Computed values

Q: What does DFT-r2SCAN give for C1 F1 Hg1 O3 Rb1 [P-6]?
A: The net moment is 0.0 μB per atom.

Task: estimate the DFT-r2SCAN result for Li3 Pd1 Tl2 [P4/mmm].
Answer: net moment 0.0 μB per atom

Task: estimate the DFT-r2SCAN result for Si6 Tc1 Ti2 [I4/mmm].
Answer: net moment 0.0 μB per atom

Task: estimate the DFT-r2SCAN result for Pt4 Si4 Sr1 [I422].
Answer: net moment 0.0 μB per atom

Q: What does DFT-r2SCAN give for NiCu3Be4 [Im-3m]?
A: The net moment is 0.0 μB per atom.

Q: What does DFT-r2SCAN give for Bi2 F4 Hg1 Sn2 [I4/mmm]?
A: The net moment is 0.0 μB per atom.

Q: What does DFT-r2SCAN give for Ru1 Si2 Th1 [Cmcm]?
A: The net moment is 0.0 μB per atom.

Task: estimate the DFT-r2SCAN result for Al1 F6 Lu1 [Pn-3].
Answer: net moment 0.0 μB per atom

Q: What does DFT-r2SCAN give for MgGeO3 ilmenite?
A: The net moment is 0.0 μB per atom.

Task: estimate the DFT-r2SCAN result for Li2 P1 Pt1 [R3m].
Answer: net moment 0.0 μB per atom

Q: What does r2SCAN+rVV10 give for Li1 S2 Sm1 [R-3m] (remark: 4f moments left out)?
A: The net moment is 0.0 μB per atom.

Q: What does r2SCAN+rVV10 give for As1 Bi1 Ga2 [P-4m2]?
A: The net moment is 0.0 μB per atom.

Q: What does DFT-PBEsol give for chalcopyrite CuAlS2?
A: The net moment is 0.0 μB per atom.

Q: What does DFT-r2SCAN give for Er1 Ga1 [Cmcm] (remark: 4f moments left out)?
A: The net moment is 0.1 μB per atom.

Task: estimate the r2SCAN+rVV10 result for Cd1 Cs2 Sn4 [Imm2].
Answer: net moment 0.0 μB per atom

Task: estimate the DFT-r2SCAN result for Ga2 Mg2 N4 Sr1 [Cm].
Answer: net moment 0.0 μB per atom